According to rev-vdW-DF2, a single Ag adatom on bare rutile TiO2(110) (remark: the same calculation in r2SCAN+rVV10 missed its lab check on barriers; the search for paths was incomplete; depends on the slab's thickness) has a hopping diffusion barrier along the second easiest direction of 0.345 eV.
According to HSE, $\mathrm{Ga_{Si}}$–$\mathrm{Zr_{Si}}$ in alpha-quartz SiO$_{2}$ (No. 154) (spin-polarized, total moment 1 μB at charge state 0 and 0 μB at charge state -1) (remark: the pair isn't bound at some charges; the carrier changes its orbital on the way; from an extrapolated curve; such barriers missed their lab check, and real ones can be far lower) has a hole capture barrier E$_{b}$ (classical, CCD, initial charge state q = -1) of 0.04 eV.
At the rev-vdW-DF2 level, the Si$_{3}$H$_{8}$* + Br* → SiH$_{3}$SiH$_{2}$SiH$_{2}$* + HBr* step on the (110) facet of tetragonal-phase MoSi$_{2}$ with Mo/Si termination (remark: not checked against measurements; an adsorbate has partly split; a bond is so stretched that an adsorbate may be little more than its pieces) shows a ΔE of reaction with adsorbates at infinite separation of 1.10 eV.
According to harmonic transition-state theory on rev-vdW-DF2, (CH$_{3}$)$_{3}$CNH$_{2}$* → CH$_{3}$C(CH$_{2}$)(CH$_{3}$)NH$_{2}$* + H* on Ru(0001) at a MeCp precoverage of 1.9 nm⁻² (supercell area of 1.59 nm²) (remark: this method missed its lab check on clean surfaces' barriers; any barrier to entering the layer is left out; may be too fast, as any rise to the separated fragments isn't counted) has a log10 γ (reaction probability per gas-phase collision with the surface, no blocking by the layer, 300 °C) of -0.6.
According to HSE06 on r2SCAN+rVV10 geometries, an unsupported 7-cation-layer Hf$_{0.5}$Zr$_{0.5}$O$_{2}$ (100) slab cleaved from the tetragonal P42/nmc phase (indices in the a, b, c = 3.6, 3.6, 5.2 Å setting, Hf/Zr alternating plane by plane, adsorbate-free) (remark: not checked against measurements; it may have no barrier to the lower form; only metastable; the k-mesh can miss a band edge) has a bulk-referenced electron affinity (average of the two surfaces) of 1.88 eV.
According to DD-RSH-CAM, $\mathrm{Er_{Zr}}$ in ZrO$_{2}$ (No. 137) (remark: this method missed its lab check) has a maximum stable charge state of 1 e and a minimum stable charge state of -1 e.
At the finite-field PBEsol level, those unreacted Ge-H bonds that were held in place (9 per cell) around the step SiH4(g) → SiH3* + H* (at two bonded surface atoms (bare Ge and bare Ge)) on H/Ge(110) (H-capped everywhere but the reacting site) (1.4 nm² surface cell) (remark: not checked against measurements; each bond is taken as a local mode) shows a total IR intensity of their stretching modes before the reaction step (electric field normal to the surface) of 133 km/mol.
According to rev-vdW-DF2, the reaction SiClN(C(CH$_{3}$)(NCH$_{3}$))(CH$_{3}$)* → SiN(C(CH$_{3}$)(NCH$_{3}$))(CH$_{3}$)* + Cl* on Sc/Si-terminated ScSi(010) (axes c < a < b) (remark: not checked against measurements) has a ΔE of reaction with adsorbates at infinite separation of -1.12 eV.